First-principles data

With PBEsol, we obtain for GaY2N3 in Amm2 a theoretical band gap of 0.28 eV. With r2SCAN, we obtain for Nb3Cu5 in P4/mmm a density of states N(E) averaged over approximately EF ± 0.2 eV of 0.747 states/eV per atom. Calculations on FeMnNbSc in P4_2/mmc (ε_biax = +4.5% in the (001) plane) with PBEsol+DMFT yield a theoretical band gap of 0.00 eV. Calculations on BaGe3O4 in P-62c ((10-10)-plane biaxial strain: +2.4%, cell clamped out of plane) with B3LYP yield a theoretical minimum direct energy gap of 3.749 eV.